DFT results

Pb2CdSnTe4 [R3m], -1.5% uniaxial strain along [0001] / r2SCAN meta-GGA / calculated E_g^dir 0.815 eV
AlCdPTe [R3m, No. 160] / HSE06 hybrid DFT / calculated E_g^dir 1.067 eV